Q: What does r2SCAN meta-GGA give for an O atom (bonded to 3 In; 3.57 Å from the defect) at interstitial H (charge -1; as a hydroxyl; nearest metals In at 2.4 Å, In at 2.5 Å, In at 2.6 Å, In at 2.9 Å and In at 3.1 Å) in amorphous mixed oxide of indium, gallium and zinc in the atomic proportions 10:1:1 (remark: not checked against measurements; a learned potential made the glass; it may ionize in a larger cell; metals trap two of the electrons, and in HSE06 such forms are almost never as stable as charge +1; without the cell's charged background, about 0.2 eV higher per unit of positive charge; with the core hole its sign may differ)?
A: The initial-state oxygen 1s core-electron binding energy minus its mean value in the film without defects is -0.32 eV and the initial-state O 1s core-level shift (CLS) from the same atom's binding energy in the pristine structure is 0.12 eV.

Task: estimate the r2SCAN with a full core hole result for an O atom (neighbours Zn at 1.84 Å (which has 3 O), Zn at 2.01 Å (5 O), In at 2.18 Å (6 O), In at 2.22 Å (6 O); 3.13 Å from the defect) at an O vacancy (charge +2; the missing O was bonded to 1 Ga and 2 Zn; nearest metals Zn at 2.4 Å, Zn at 2.5 Å, Ga at 2.7 Å, In at 2.9 Å and Ga at 3.4 Å) in amorphous mixed oxide of indium, gallium and zinc in the atomic proportions 5:1:3 (1 eV broadening, energy scale calibrated to ZnO's measured peak) (remark: such values missed their lab check; a learned potential made the glass).
Answer: X-ray absorption onset E_onset at the O K edge (0.25 Mb criterion) 531.19 eV, center of mass of the O K-edge XAS spectrum between 528 and 548 eV 538.53 eV, X-ray absorption peak energy E_p (O K edge, 1st of 3 peaks) 534.5 eV, O K-edge XAS peak position (peak 2 of 3) 538.6 eV and hν at O K-edge XAS peak 3 of 3 540.5 eV

Task: estimate the PW6B95-D3(BJ)//ωB97X-D3(BJ) result for the gas-phase reaction Si(CH3)3(NHSi(CH3)3) + Si(NH2)4 → Si(CH3)3(NH2) + Si(CH3)3(NHSi(NH2)3) (second reactant: a molecular model of an amino group; surface modeled: silicon nitride) (remark: not checked against measurements).
Answer: ΔH of reaction at 298 K 1.7 kJ/mol

Q: What does optB88-vdW//rev-vdW-DF2 give for the (131) surface of TiSi2 (space group Fddd) (outer planes as cut: TiSi2/TiSi2/TiSi2/TiSi2 at depths of 0.0/0.6/2.3/2.9 Å, axes: 4.8 × 8.3 × 8.5 Å) (remark: not checked against measurements)?
A: The work function Φ is 4.37 eV.
In experiments on TiSi2 (Fddd), the work function is 3.95 eV.

Q: What does RPBE + a Boltzmann size-effect model give for Mo1 Ni3 (space group #59) (averaged over orientations, single crystal with fully diffuse surfaces, with the a axis shorter than b) (remark: not checked against measurements; its bulk resistivity comes from a calculation that missed its lab check)?
A: The film resistivity ρ at t = 5 nm, T = 295 K is 64.0 μΩ-cm, the film resistivity ρ at t = 10 nm, T = 295 K is 52.3 μΩ-cm, the film resistivity ρ at t = 20 nm, T = 295 K is 46.5 μΩ-cm and the film resistivity ρ at t = 50 nm, T = 295 K is 43.3 μΩ-cm.

Q: What does rev-vdW-DF2 give for the reaction Ni(acac)* → Ni* + acac* on Al/Ni-terminated NiAl(110) precovered with 12.8 Al per nm² (0.94 nm² cell, acac: acetylacetonate) (remark: this method missed its lab check on clean surfaces' barriers; an adsorbed state may be short-lived)?
A: The activation energy (E_a) relative to the adsorbed reactant state is 0.10 eV.

Task: estimate the LAK + Boltzmann transport with a constant relaxation time result for Al3 Ru2 (space group #139) (r2SCAN structure) (remark: the same calculation in r2SCAN missed its lab check on Hall coefficients for a constant mean free path; so anisotropic that a polycrystal's value can lie far from the mean).
Answer: low-field Hall coefficient R_0 for H ∥ a at T = 295 K 3.87 ×10⁻¹⁰ m³/C, ordinary Hall coefficient R_0 in the low-field limit (T = 295 K, H ∥ c, negative for electrons) 3.12 ×10⁻¹⁰ m³/C and orientation-averaged normal Hall coefficient at 295 K (low field, negative for n-type conduction) 3.62 ×10⁻¹⁰ m³/C

Task: estimate the HSE06 on r2SCAN geometries result for an O atom (neighbours Ga at 1.85 Å (which has 4 O), Zn at 2.00 Å (5 O), In at 2.24 Å (5 O); 2.35 Å from the defect) at an O vacancy holding one H (charge 0; as H on metal; the missing O was bonded to 3 In and 1 Ga; nearest metals In at 1.8 Å, In at 1.9 Å, In at 2.5 Å, In at 3.3 Å and In at 3.4 Å) in amorphous mixed oxide of indium, gallium and zinc in the atomic proportions 4:1:1 (remark: not checked against measurements; a learned potential made the glass; it may ionize in a larger cell; this form is never the stable one in HSE06).
Answer: ¹⁷O Fermi contact term -62.1 MHz, ¹⁷O hyperfine principal value (smallest in magnitude) -49.9 MHz, principal value of A(¹⁷O) with the second-largest magnitude -50.3 MHz and largest-magnitude principal value of the ¹⁷O hyperfine tensor -86.2 MHz